Simulation summary

DFT (r2SCAN) predicts that YLuO3 [Pnma] (+3% biaxial strain in the (001) plane) has an E(ε) − E(0) of 20.77 meV/atom and an avg. in-plane stress (+ = tension) of 7.906 GPa.
SevenNet-l3i5 (machine-learned potential) gives rhombohedral Al5 Ga2 P4 Sb3 [R3m, No. 160] (+4.5% (11-20) biaxial strain, out-of-plane dimension fixed) an E(ε) − E(0) of 40.35 meV/atom and an avg. in-plane stress (+ = tension) of 5.286 GPa.
BEEF-vdW predicts that orthorhombic Bi1 Ga1 O4 [Cmmm, No. 65] (shear strain of +2.25% between the [100] and [001] directions) has an E(ε) − E(0) of 0.938 meV/atom and a stress in shear of 1.068 GPa.
mBEEF predicts that SnSi3 [P-6m2] (+1% uniaxial strain along [0001], other dimensions held) has an E(ε) − E(0) of 1.422 meV/atom and a uniaxial stress (+ tensile, − compressive) of 1.911 GPa.
BLYP predicts that antifluorite Li2O (+3% uniaxial deformation along [001]) has an E(ε) − E(0) of 4.386 meV/atom and a uniaxial stress (+ tensile, − compressive) of 5.817 GPa.
rVV10 predicts that monoclinic Al1 Ga2 In1 Se3 Te1 [Cm, No. 8] ((100) plane strained biaxially by -0.8%) has an E(ε) − E(0) of 0.932 meV/atom and an avg. in-plane stress (+ = tension) of -0.661 GPa.
hybrid DFT (HSE06) gives rhombohedral As1 Ga1 In1 N1 [R3m, No. 160] (-3% (0001) biaxial strain, out-of-plane dimension fixed) an E(ε) − E(0) of 23.18 meV/atom and an avg. in-plane stress (+ = tension) of -6.957 GPa.
PBEsol+D3(BJ) gives Ba2BiSbO6 [R-3] (-1% biaxial strain in the (0001) plane) an E(ε) − E(0) of 2.197 meV/atom and an avg. in-plane stress (+ = tension) of -2.291 GPa.
r²SCAN+rVV10 gives hexagonal Se2 Te4 W3 [P-6m2, No. 187] (-2.4% strain along [0001], no Poisson relaxation) an E(ε) − E(0) of 2.163 meV/atom and a uniaxial stress (+ tensile, − compressive) of -1.267 GPa.
DFT (r2SCAN) predicts that PNO [I212121] (+1.6% uniaxial strain along [100]) has an E(ε) − E(0) of 0.987 meV/atom and a uniaxial stress (+ tensile, − compressive) of 1.609 GPa.
PET-MAD-S 1.6+D3(BJ) (machine-learned potential) predicts that monoclinic K2 O5 S2 [P2_1/m, No. 11] ((001) plane strained biaxially by -1.5%) has an E(ε) − E(0) of 1.632 meV/atom and an avg. in-plane stress (+ = tension) of -1.036 GPa.
DFT (PBEsol) gives tetragonal ordered Ge0.25Si0.75 [P-4m2, No. 115] (+1.5% (001) biaxial strain, out-of-plane dimension fixed) an E(ε) − E(0) of 5.670 meV/atom and an avg. in-plane stress (+ = tension) of 2.902 GPa.
WC gives tetragonal ordered Mg0.5Hg0.5S [P-4m2, No. 115] (-1% uniaxial deformation along [100]) an E(ε) − E(0) of 0.381 meV/atom and a uniaxial stress (+ tensile, − compressive) of -0.472 GPa.
MACE-MPA-0 (machine-learned potential) predicts that In5GaP4Sb2 [C222] (+1% uniaxial strain along [010], other dimensions held) has an E(ε) − E(0) of 0.642 meV/atom and a uniaxial stress (+ tensile, − compressive) of 0.726 GPa.
rev-vdW-DF2 gives SiC [P-6m2] (-3% uniaxial strain along [0001], other dimensions held) an E(ε) − E(0) of 1.572 meV/atom and a uniaxial stress (+ tensile, − compressive) of -1.113 GPa.
PET-OMat-S (machine-learned potential) predicts that rhombohedral Ba1 Ga1 [R-3m, No. 166] (+3% strain along [11-20], no Poisson relaxation) has an E(ε) − E(0) of 4.230 meV/atom and a uniaxial stress (+ tensile, − compressive) of 1.055 GPa.